partially Cl-substituted Si(100)-(2×1):H (one H per dimer atom, 5.1 H nm⁻² exchanged for Cl), removal of one surface atom as SiCl2(g), periodic surface cell, 1.18 nm² in area by RPBE//r2SCAN+rVV10 (remark: not checked against measurements; an upper bound) → lowest removal energy found among the sites, with any ligands supplied by the surface 4.14 eV